fluorite-type nickel disilicide by DFT-LDA → density ρ 4.99 g cm⁻³, energy above the convex hull of competing phases -42 meV/atom, N(EF) 0.28 per eV per atom [lab value: density = 4.83 g/cm³]
yttrium orthoborate (YBO₃) (R3̄c) by HSE → computed electronic band gap 7.1 eV
CrF₂₄V₅ (P2), (010) slab by HSE06, as a correction to r2SCAN+rVV10 (remark: from the mean of two faces 0.6 eV apart) → HSE06 depth of the valence band maximum below the vacuum level 9.35 eV, electron affinity χ of the lowest-energy surface calculated with HSE06 6.68 eV
Cu3ScS3 (P63/mmc) by r²SCAN → magnetic moment per atom 0.0 μB per atom
NbPdSeTa₆ (P4/nmm) by rev-vdW-DF2 → energy above the convex hull of competing phases 37 meV/atom, N(EF) 0.83 per eV per atom
BiLi₃O₆Zn₂ (P3₁12) by r2SCAN+rVV10 → magnetic moment per atom 0.0 μB per atom
Cd₃₀Hg₄Te (P3) by r2SCAN+rVV10 → density ρ 8.99 g cm⁻³, energy above the convex hull of competing phases 31 meV/atom, cohesive energy 1.30 eV per atom, N(EF) 0.23 per eV per atom
ordered In₀.₅Al₀.₅Te (P6₃mc), interstitial H by the study of a defect (r2SCAN+rVV10, against HSE06's band edges) → defect formation energy at mid-gap under the most favorable growth conditions 0.94 eV
C₂Hf₂Nb (C2/c), (111̄) slab by r²SCAN → workfunction 3.5 eV
CsCuHfSe3 (Pnma) by r2SCAN+rVV10 → density ρ 6.27 g cm⁻³, energy above the convex hull of competing phases 7 meV/atom, cohesive energy 4.59 eV per atom
CdZn3O4 (Cmcm) by r²SCAN → heat of formation -1.5 eV per atom
C₂NTaTi₂ (P6₃/mmc), (101̄0) slab by r²SCAN → workfunction 3.7 eV
FNdTe (P4/nmm) by r2SCAN+rVV10 → average volume per atom 22 Å³ per atom
Sc6S7 (P-3) by r2SCAN+rVV10 → average volume per atom 19 Å³ per atom
B₈C₈Nd₇S₃SeTe (Aea2) by r2SCAN+rVV10 → area-weighted mean surface energy from the Wulff construction 0.64 J m-2, surface area fraction of the dominant form on the equilibrium crystal shape 71 %, flatness of the minimum-surface-energy crystal shape 5.3, elongation ratio of the Wulff shape 1.01, sphericity of the Wulff shape 0.60, formation energy of a 5-nanometer particle -0.871 eV per atom
Ni₃O₂₀Ta₇ (P1̄), (001) slab by r²SCAN → workfunction 4.0 eV